Simulation summary

At the r2SCAN level, Ta2Ni3Ge [#194] shows a Ta 5d contribution to N(EF) in states per eV per Ta atom of 0.74, a Ni 3d contribution to N(EF) in states per eV per Ni atom of 0.35, a Ge 4s contribution to N(EF) in states per eV per Ge atom of 0.022 and a Ge 4p contribution to N(EF) in states per eV per Ge atom of 0.13.

According to r2SCAN, Zr2Co2Si [#15] has a Zr 4d contribution to N(EF) in states per eV per Zr atom of 1.10, a Co 3d contribution to N(EF) in states per eV per Co atom of 0.78 and a Si 3p contribution to N(EF) in states per eV per Si atom of 0.34.